Calculated properties

## Ga1 In1 La1 Pd2 Sc1 (No. 10)
SevenNet-0 (machine-learned potential) results
V/N: 21.7 Å^3/atom